Calculated properties

(11-20) trigonal I6KMnSb surface (space group #149), 15.1 Å film; r2SCAN (remark: doubtful: the result may have an error that comes from the set-up or the analysis); highest spin moment of any atom: 4.627 μ_B
rhombohedral Cr3Ge2V3 (space group #155); r2SCAN; volume: 12 Å³/atom
rhombohedral IrO6Sr4 (space group #167), phosphorus dopant on an oxygen site, 1 in 24; SevenNet-0 (machine-learned potential); substitution energy: 4.4 eV
tetragonal FH3K4 (space group #139); SevenNet-0+D3(BJ) (machine-learned potential); stiffness matrix element C44: 10.12 GPa; polycrystalline Poisson's ratio ν (Hill average): 0.292; vL (polycrystal): 4.899 km/s; speed of sound (shear waves, polycrystal): 2.657 km/s; ΘD (elastic): 321.2 K
(001) monoclinic Ga2In2La3 surface (space group #12), 7.8 Å film; r2SCAN; vacuum work function: 3.2 eV
(100) orthorhombic CoGe2Zr3 surface (space group #62), 5.3 Å film; HSEsol; calculated band-gap energy: 0.0 eV
orthorhombic Au2Cu3 (space group #71); PBEsol; lowest optical-branch frequency at the BZ center (negative for an imaginary mode): 64.73 1/cm
(100) tetragonal CuPt4 surface (space group #87), 9.1 Å film; r2SCAN+rVV10; calculated band-gap energy: 0.0 eV